{"formula": "orthorhombic Ta3N5", "sg": "Cmcm", "case": "yttrium-for-tantalum substitution, substitutional on Wyckoff letter c (multiplicity 4), nitrogen coordination number 6, mean neighbour distance 2.08 Å", "xc": "DFT (r2SCAN)", "remark": "this charge state isn't settled", "Y local moment for q = +3 (PAW sphere) [μ_B]": 0.07, "Y local moment for q = +1 (PAW sphere) [μ_B]": 0.00}